Simulation summary

Task: estimate the HSE06 hybrid DFT result for the point defect Tc_Mg in rock salt MgO (charge +3, spin 1, about D4h symmetry, nucleus: Mg with 6 O at 2.03 to 2.18 Å, 3.06 Å from the atom with the most spin, mean of 8 alike) (remark: the isotropic part lacks core polarization).
Answer: smallest-magnitude principal value of the ²⁵Mg hyperfine tensor -0.81 MHz, ²⁵Mg A-tensor eigenvalue ranked second by absolute value -0.82 MHz and magnesium-25 hyperfine interaction along the principal axis of strongest coupling -1.45 MHz

Task: estimate the HSE06 hybrid DFT result for the (Mg_Ga–Ca_Ga) defect complex in α-GaN (charge 0, spin 1, about C1 symmetry, nucleus: Mg with 4 N at 2.00 to 2.09 Å, part of the defect, 2.09 Å from the atom with the most spin) (remark: the isotropic part lacks core polarization).
Answer: smallest-magnitude principal value of the ²⁵Mg hyperfine tensor 1.44 MHz, ²⁵Mg A-tensor eigenvalue ranked second by absolute value 2.13 MHz and magnesium-25 hyperfine interaction along the principal axis of strongest coupling 2.20 MHz

Task: estimate the HSE06 hybrid DFT result for the (H_i–Mg_Hf) defect complex in ferroelectric orthorhombic HfO2 (charge 0, spin 1/2, about C1 symmetry, nucleus: Mg with 7 O at 2.05 to 2.41 Å and 1 H at 2.16 Å, part of the defect, 2.1 Å from the atom with the most spin) (remark: this charge is never the stable one; the electron may be partly the host's own; the isotropic part lacks core polarization).
Answer: smallest-magnitude principal value of the ²⁵Mg hyperfine tensor 2.32 MHz, ²⁵Mg A-tensor eigenvalue ranked second by absolute value 3.04 MHz and magnesium-25 hyperfine interaction along the principal axis of strongest coupling 3.05 MHz

Q: What does HSE06 hybrid DFT give for the (Ta_Zr–Mg_Zr) defect complex in monoclinic ZrO2 in P21/c (charge -2, spin 1/2, about C1 symmetry, nucleus: Mg with 6 O at 2.04 to 2.28 Å, part of the defect, 3.17 Å from the atom with the most spin) (remark: the isotropic part lacks core polarization)?
A: The smallest-magnitude principal value of the ²⁵Mg hyperfine tensor is -1.03 MHz, the ²⁵Mg A-tensor eigenvalue ranked second by absolute value is -1.04 MHz and the magnesium-25 hyperfine interaction along the principal axis of strongest coupling is -1.43 MHz.